Simulation summary

With r2SCAN, we obtain for C at an interstitial site in tetragonal Ti3Pd12Cd in P4/mmm, no. 123 an interstitial carbon binding energy of -1.67 eV, a relaxation volume of one C interstitial of 8.2 Å³ and a total magnetic moment of the cell with one extra C atom relative to the pristine cell of 0.00 μ_B.
Calculations on monoclinic Sr2GdRuO6(11-3) in P21/c, no. 14 with r2SCAN yield a surface energy of 1.20 J/m^2.
Calculations on monoclinic PrTa3O9 in P21/m, no. 11 with HSE06 (remark: 4f levels left out) yield a calculated band gap Eg of 4.03 eV.
Calculations on monoclinic RuW7S16 in Cm, no. 8 with HSE06+D3 yield a volume of 16.8 Å³/atom.
Calculations on orthorhombic MgPt4Cu in Cmmm, no. 65 with r2SCAN yield a volume of 14.7 Å³/atom.
Calculations on tetragonal Ag2CdGeTe4 in I-4, no. 82 with QSGW with the vertex yield a quasiparticle band gap from QSGW including vertex corrections of 1.06 eV and an Eg^dir (QSGW + vertex) of 1.06 eV.
Calculations on orthorhombic samarium tribromide in Cmcm, no. 63 with r²SCAN+rVV10 yield an area-normalized exfoliation energy of 15.1 meV/Å^2 and an exfoliation energy without dispersion correction of 2.93 meV/Å^2.
With r²SCANh, we obtain for tetragonal Ag2CuSbS4 in I-42m, no. 121 a volume of 22.4 Å³/atom.
Calculations on hexagonal HfZr in P-6m2, no. 187 with LDA yield a bulk modulus of 112 GPa.
With r²SCANh, we obtain for Ag16Ga7SbB8S32 in P1 (no spin) a volume of 18.9 Å³/atom.
Calculations on orthorhombic CdSbP in Pna21, no. 33 with r²SCAN+rVV10 yield a shear modulus G of 22 GPa and a Young's modulus (Y) of 56 GPa.
With an optimally tuned hybrid (PBE-based), we obtain for tetragonal Cu2MgGeSe4 in I-42m, no. 121 a tuned short-range Fock exchange fraction α of 26.8 % and a Wannier function spread (tuning orbital) of 0.71 Å².
With r²SCAN+rVV10, we obtain for a neutral Se vacancy in In4AsSe3 in I4/mmm a change in total cell magnetization due to one vacancy of 0.00 μ_B.
With r2SCAN, we obtain for CePdSb in P63/mmc (remark: the magnetic order is undecided) a largest local moment of 1.05 μ_B, a magnetic polarization J of 0.00 T and a lowest energy among non-FM spin configurations, referenced to FM of -1 meV per magnetic atom. Experiment gives CePdSb (phase not stated) an ordered moment of 0.9 μB (for Ce, low temperature) and a saturation moment per atom of 0.4 μB.
With r2SCAN, we obtain for CoAsP in P21/c a formation energy from the elements of -0.41 eV atom⁻¹.
Calculations on tetragonal TcCuAl2(101) in P4/mmm, no. 123 with r2SCAN yield a surface energy of 2.14 J/m^2.
With derived from HSE06, and from the study of doping limits (r²SCAN, against HSE06's band edges), we obtain for ScIn3S6 in R3 an energy difference between the n-type and p-type doping limits of 1.73 eV.
Calculations on orthorhombic Pm3Si5 in Fdd2, no. 43 with r2SCAN (remark: 4f moments left out) yield a net magnetic moment μ of 0.00 μ_B/atom.
With r²SCAN+rVV10, we obtain for cubic Au7Hg in Fm-3m, no. 225 a net magnetic moment μ of 0.00 μ_B/atom.
With HSE06, we obtain for orthorhombic Zr4AgN2 in Cmcm, no. 63 a calculated band gap Eg of 0.00 eV.
With r2SCAN, we obtain for tetragonal CaZr4N5 in I4/m, no. 87 a shear modulus G of 163 GPa and a Young's modulus (Y) of 396 GPa.
With r²SCAN+rVV10, we obtain for the (0001) surface of hexagonal Ge2Sb2Te5 in P-3m1 an ionisation energy of 5.15 eV.
Calculations on tetragonal lutetium orthoarsenate in I41/a, no. 88 with r2SCAN yield a crystallographic density Dx of 7.76 g cm⁻³, a decomposition energy (negative if stable) of 8 meV per atom and a cohesive energy (E_coh) of 5.67 eV atom⁻¹.
With r2SCAN, we obtain for rhombohedral Ir16O45(NO3) in R32, no. 155 (no spin) a formation energy from the elements of -0.56 eV atom⁻¹.
With r²SCAN+rVV10, we obtain for tetragonal GeSiS4(112) in I-4, no. 82 a surface energy of 0.76 J/m^2.
Calculations on MoSb2 in C2/m with r2SCAN yield a volume of 21.5 Å³/atom.
With r²SCAN+rVV10, we obtain for orthorhombic Ge3SiTe4 in Pmn21, no. 31 a volume of 26.3 Å³/atom.
With PBEsol, we obtain for a dilute Ni solute in ScHf5N4 in C2/m a nickel heat of solution of 1.58 eV, an E_sol(Ni) at the solubility limit of 2.73 eV and a V(cell with one Ni solute) − V(pristine cell) of 11.0 Å³.
Calculations on tetragonal Cr5SiB2 in I4/mcm, no. 140 (no spin) with r2SCAN yield a crystallographic density Dx of 6.47 g cm⁻³, a cohesive energy (E_coh) of 4.55 eV atom⁻¹ and a DOS at the Fermi level of 0.898 per eV per atom.
With r2SCAN, we obtain for rhombohedral bismuth iron oxide(10-14) a surface energy of 0.97 J/m^2.
With r2SCAN, we obtain for the (11-21) surface of ErPt5 in P6/mmm a work function Φ of 4.96 eV.
Calculations on HfIrZn in Cmcm with r2SCAN yield a lowest antisite pair formation energy of 1.95 eV.